Formula, Method, Remark, Electron barrier [eV], Hole barrier [eV]
tungsten(100)/1L tungsten diselenide, r2SCAN+rVV10 with HSE06 band edges, "this method failed a lab check: a barrier's change between two contacts, against spectra", 0.691, 1.06
monolayer GaTe on IrO2(110), r2SCAN+rVV10 with HSE06 band edges, "this method failed a lab check: a barrier's change between two contacts, against spectra", 1.25, 0.869
Fm-3m Pt(100) on Pnma PbBi2S4(001), r2SCAN+rVV10 with HSE06 band edges, this method failed a lab check: a barrier's change between two metals on one substrate, 0.0350, 1.25
"Fm-3m PtIn2(111) on F-43m ZnS(111)A, fit 3", r2SCAN+rVV10 with HSE06 band edges, this method failed a lab check: a barrier's change between two metals on one substrate, 1.84, 1.57